We ran r²SCAN on NbWIr2 (Pmmm, #47) and found that its plasma frequency is 7.46 eV, its rms Fermi velocity is 7.22 ×10⁵ m/s, its resistivity times mean free path is 6.79 ×10⁻¹⁶ Ω m², its lowest plasma frequency is 7.35 eV, its highest plasma frequency is 7.65 eV and its resistivity times mean free path along best axis is 6.19 ×10⁻¹⁶ Ω m².
When MgRuGe (Pnma, #62) is calculated with r²SCAN, the reflectance (450 nm) is 42 %, the reflectance (550 nm) is 48 %, the reflectance (633 nm) is 53 % and the reflectance (650 nm) is 54 %.
We ran r²SCAN on FePt2Cu (I4/mmm, #139) and found that its unscreened plasma energy of free electrons is 6.30 eV, its least unscreened plasma energy over polarisations is 5.92 eV, its plasmonic quality −ε1/ε2 at 633 nm is 0.05, its sunlight absorbed by an opaque piece is 36 %, its daylight through a 10 nm film is 13 % and its width of hyperbolic range is 0.00 eV.
When CaLaRhPd (Amm2, #38) is calculated with r²SCAN, the field gradient Vzz (Ca) is 1.07 ×10²¹ V/m², the field gradient's asymmetry (Ca) is 0.81, the quadrupole coupling size (Ca) is 1.06 MHz, the highest NQR line (Ca) is 0.211 MHz, the field gradient Vzz (La) is 2.00 ×10²¹ V/m² and the field gradient's asymmetry (La) is 0.16.
When Hf4Fe2In5 (P2/m, #10) is calculated with r²SCAN, the mean Bader basin volume (Hf) is 16.0 Å³, the mean Bader basin volume (Fe) is 16.7 Å³ and the mean Bader basin volume (In) is 24.8 Å³.
When Ag6MgF12 (R-3, #148) is calculated with r²SCAN, the magnetisation is 0.17 T and the spin polarisation at Fermi level is -100 %.
We ran r2SCAN+rVV10 shifted to the HSE06 gap on C8H16N2O6 (P21/c, #14) and found that its refractive index at long wavelengths is 1.69, its electronic permittivity is 2.87, its refractive index at 589 nm is 1.73, its birefringence at long wavelengths is 0.118, its birefringence at 589 nm is 0.135 and its Abbe number is 25.
When KBa3US6 (R-3c, #167) is calculated with r2SCAN+rVV10, the formation energy is -2.2 eV/atom.